First-principles data

crystal & case & method & remark & Bader charge of N (ground state) [e] & Bader charge of N (with the core hole, counting its charge) [e] \\
\hline
β-Si3N4(0001) slab terminated by 6.0 NH2 and 6.0 NH per square nanometer of surface & surface N atom (bonded to Si, and to W of the adsorbate; accepting an H bond from N; level with the adsorbate-free surface's top heavy atom) beside the adsorbed product of the step N-WCl4* + N2H4 → N-WCl3(NHNH2)* + HCl (earlier: WCl5 binds at N-H and loses Cl as HCl), coverage = 0.67/nm2 & r²SCAN on r²SCAN+rVV10 geometries & the product may have lower forms & -1.57 & -1.31 \\